{"compound": "Na3VO4", "space_group": "I-43m", "method": "r²SCAN", "calculated minimum direct energy gap [eV]": 3.98}
{"compound": "zinc hexathiohypodiphosphate", "space_group": "C2/m, monoclinic", "method": "r2SCANh", "calculated minimum direct energy gap [eV]": 3.60, "mass density [g/cm^3]": 3.08, "E_compound − E_competing phases [meV atom⁻¹]": 9, "lab value": "density 3.24 g/cm³ (monoclinic, calculated from lattice parameters, X-ray)"}
{"compound": "thallium bismuth ditelluride", "space_group": "R3̄m, rhombohedral", "method": "r2SCAN+rVV10", "calculated minimum direct energy gap [eV]": 0.55}
{"compound": "KMgAs", "space_group": "P4/nmm, tetragonal", "method": "PBE", "calculated minimum direct energy gap [eV]": 1.17}
{"compound": "Fr₄RbAu₅", "space_group": "P4/m, tetragonal", "method": "HSEsol", "calculated minimum direct energy gap [eV]": 1.74, "mass density [g/cm^3]": 8.63, "E_compound − E_competing phases [meV atom⁻¹]": 51}
{"compound": "KAuCl₂", "space_group": "I4/mcm, tetragonal", "method": "HSE06", "calculated minimum direct energy gap [eV]": 4.32}
{"compound": "Cs₃AuSn₄", "space_group": "Pmmn, orthorhombic", "method": "HSE06", "calculated minimum direct energy gap [eV]": 1.22}
{"compound": "MgSc₂SiO₆", "space_group": "R3, rhombohedral", "method": "HSE06", "calculated minimum direct energy gap [eV]": 6.60}